- In2Po5, 2D slab: DFT-r2SCAN EA 3.61 eV
- Zr2N2O (space group I4/mmm), (100) slab, d_slab = 12.0 Å: DFT (LDA) valence band maximum below the vacuum level 5.06 eV
- Mg3WN3 (space group Cmcm), (001) slab, d_slab = 6.6 Å: vdW-DF-cx electronic density of states near the Fermi level (within about 0.2 eV) 0.246 states/eV per atom
- rock salt SrO: TPSSh calculated largest Eg near the Fermi energy 4.210 eV, calculated ε(lowest unoccupied) − ε(highest occupied) 4.210 eV; vs measured: band gap = 5.8 eV
- Ti7Fe5Co (space group Cm): DFT-PBEsol total magnetic moment per atom 0.33 μB/atom
- ZrBi (space group P4/nmm), (001) surface, 18.8 Å film: DFT-PBEsol work function Φ 4.49 eV
- NiAs-type ScTe, B on the Te site, 5.56% B substitution: DFT-r2SCAN unit-cell edge length a 4.148 Å, unit-cell parameter c 6.798 Å, mean distance between the dopant and its 6 nearest neighbours 2.491 Å, change in average atomic volume -1.323 %
- Cu2ZnSiS3Te (space group Cm), (010) slab, d_slab = 11.3 Å: DFT-PBEsol EA 4.02 eV
- Cs2KIrF6 (space group Fm-3m): DFT-PBEsol volume per atom 18.5 A^3/atom
- CuCd2GaS4 (space group Cm), Sn substituting for Ga, 1 in 4: BEEF-vdW (remark: doubtful) net spin magnetization integrated over the cell 0.335 μ_B, maximum atom-resolved spin moment 0.062 μ_B
- Sr2Ca3LaTe6 (space group C2/m), K on the Sr site, 1 in every 6 substituted: DFT-r2SCAN unit-cell edge length a 20.08 Å, cell length b 4.592 Å, unit-cell parameter c 9.240 Å, mean distance between the dopant and its 6 nearest neighbours 3.392 Å, change in average atomic volume 0.878 %
- ordered ReS0.5Se1.5 (space group P-1), 2D slab, 3 layers thick: HSE06+D3 valence band maximum below the vacuum level 5.75 eV